Simulation summary

Calculations on the initial uptake of MoCl5 with no inhibitor on bare Ru(0001) vs. a-SiO2 (4.1 OH/nm²) (precursor gas at 10 Pa) with transition-state theory on rev-vdW-DF2//r²SCAN+rVV10 (no better than guessing on published processes) (remark: this method missed its lab check on sticking probabilities; first steps on ideal surfaces, not a film's selectivity; one patch of a glass that a learned potential made; the slab has a lower form; this approach missed its lab check on selectivity; uptake on Ru(0001) may be too high; uptake on SiO2 may be too low) yield a log10[uptake rate on Ru(0001) / uptake rate on SiO2] at 250 °C of 2.0, a log10[uptake rate on Ru(0001) / uptake rate on SiO2] at 400 °C of 2.5 and a log10[uptake rate on Ru(0001) / uptake rate on SiO2] at 550 °C of 2.8.